DFT results

RPBE on rescaled r²SCAN geometries gives helium trapped by the silicon vacancy in SiTi (space group Pnma) (He next to 3 Ti) (remark: not checked against measurements) a binding energy of interstitial helium to the vacancy excluding ZPE (positive for attraction) of 2.73 eV and a vacancy trap binding energy for the helium interstitial (attraction positive, r2SCAN ZPVE included) of 2.74 eV.
RPBE on rescaled r²SCAN geometries predicts that helium trapped by the silicon vacancy in Si3Ti5 (space group P63/mcm) (He next to 2 Ti) (remark: not checked against measurements) has a binding energy of interstitial helium to the vacancy excluding ZPE (positive for attraction) of 0.90 eV and a vacancy trap binding energy for the helium interstitial (attraction positive, r2SCAN ZPVE included) of 0.90 eV.